Calculated properties

crystal, symmetry, theory, volume [Å³/atom]
Al3RhIr2, "Cmmm, no. 65", GGA-PBEsol, 13.3